| Formula | Space group | Case | Functional | Remark | Result |
|---|---|---|---|---|---|
| cubic zinc-blende AlN with 16.7% of the cations substituted by B and 16.7% by Lu | - | 0 GPa, Al$_{32}$B$_{8}$Lu$_{8}$N$_{48}$ quasirandom supercell, single configuration | r2SCAN+rVV10 | - | CN_eff(N) 2.8; mean bond length around N 1.761 Å |
| Nb self-diffusion along the Σ3 (112)[1-10] symmetric tilt grain boundary in bcc Nb | - | - | GGA-PBEsol | the same calculation in r2SCAN missed its lab check | diffusion activation energy along [1$\bar{1}$0], including any defect formation 3.15 eV; diffusion activation energy along [11$\bar{1}$], including any defect formation 2.93 eV |
| (Zn, Sn) co-doped layered hexagonal GaN with 8.33% Zn and 8.33% Sn on the cation sites, layers held flat | - | 0 GPa, Ga$_{40}$Zn$_{4}$Sn$_{4}$N$_{48}$ quasirandom supercell, single configuration | r2SCAN+rVV10 | - | average QTAIM atomic charge of Ga 1.70 e; average QTAIM atomic charge of Zn 1.14 e; average QTAIM atomic charge of Sn 2.16 e; average QTAIM atomic charge of N -1.69 e |
| hexagonal La$_{2}$O$_{3}$ | #164 | Bi substitutional on La (BiLa), total magnetization (μB): 0 for q = +2, 1 for q = +1 | r²SCAN | one charge is never the lowest (negative U) | mass-weighted atomic displacement between the relaxed +2 and +1 charge states 10.90 amu^½ Å; ΔR$_{max}$ between charge states +2 and +1 1.12 Å |
| clean anatase TiO$_{2}$(101) | - | In atom (bonded to 3 C, and to O of the surface) of intact adsorbed InMe3, surface coverage 0.86 nm⁻² | r2SCAN ΔSCF on r2SCAN+rVV10 geometries | not checked against measurements | ΔBE(In 3d5/2) vs. In bonded to 3 C in InMe3(g) -1.52 eV; In 3d5/2 initial-state shift vs. In bonded to 3 C in gas-phase InMe3 -0.18 eV; core-hole screening contribution to the In 3d5/2 BE shift, referenced to In bonded to 3 C in gaseous TMI -1.34 eV |
| rutile GeO$_{2}$ | #136 | vacancy-vacancy pair (VO–VO), charge +1, spin 1/2, about C2h symmetry, nucleus: O with 3 Ge at 1.85 to 1.95 Å, 3.14 Å from the atom with the most spin, mean of 4 alike | HSE | - | integrated p spin density inside the atomic PAW sphere 0.008 electrons |
| MoI4 adsorbed on Si-terminated Mo3Si(110) precovered with 7.4 Cl per nm² | - | 1.35 nm² cell | r2SCAN+rVV10//rev-vdW-DF2 | the same calculation in rev-vdW-DF2 missed its lab check on clean surfaces; the layer rearranges into a higher form than its reference, and a lower one may exist | surface binding energy of the adsorbate, E$_{b}$ (negative if bound) -1.08 eV |
| (101)-oriented alpha-cristobalite SiO$_{2}$ with 4.9 Q3 Si-OH surface sites per nm² | - | band of the Si-O stretch of O bonded to Mg and Si (the lower in wavenumber of 2 such; one mode per cell) at the reacting site before the step Mg-O-H* + Hf(NMe2)4 → Mg-O-Hf(NMe2)3* + HNMe2 (earlier: MgCp2 binds at O-H and loses Cp as CpH, then H2O replaces the grafted group's Cp with OH, releasing CpH), slab model with a cell area of 1.6 nm² | r2SCAN+rVV10 | such values missed their lab check in r2SCAN+rVV10; other bonds also changed, which the equation doesn't show | ν̃_harm 1054 cm^-1; harmonic vibrational frequency upon H-to-D isotopic substitution 1053 cm^-1 |
| HfO$_{2}$:Gd (Pca2₁, 6.25% cation-site substitution, 1.56% of O sites vacant for charge balance) | - | (001) thin film, in-plane biaxial strain -2%, one Hf$_{30}$Gd$_{2}$O$_{63}$ quasirandom supercell, homogeneous ferroelectric switching along the polar/spacer layer-exchange path | r2SCAN+rVV10 | 4f levels left out | average volume per cation in the transition-state structure 32.62 Å3; computed E$_{gap}$ (at the transition state) 4.2 eV |
| excess Rh atom in non-crystalline HfAl$_{2}$O$_{5}$ | - | defect charge 0, energetically preferred site of each cell, arithmetic mean over cells | r²SCAN | a learned potential made the glass | Q$_{B}$(Rh) 0.05 e; total spin moment of the cell 1 μ_B |
| interstitial H in amorphous In-Zn oxide (In:Zn = 1:2) | - | 156-atom sample no. 2, Fermi level at the conduction band minimum, against ½H2 | HISS | a learned potential made the glass; not checked against measurements; includes a lasting rearrangement of the glass | formation energy at the energetically preferred site for a hydroxyl beside a pair of trapped electrons, net charge -1 -0.28 eV |
| a-InGaZnO$_{4}$ (6.9 OH/nm²) | - | gain peak (mostly the umbrella of CH3 bonded to Si) in the infrared difference spectrum (after less before, reacting groups only, field normal to the surface, 20 cm-1 line width) of the step O-H* + SiMe3(NMe2) → O-SiMe3* + HNMe2, slab model with a cell area of 1.2 nm² | r2SCAN+rVV10 | not checked against measurements; one small patch, and a learned potential made the glass; the product may have lower forms | IR intensity increase ΔI per cell, as one line of the same peak height 24 km/mol |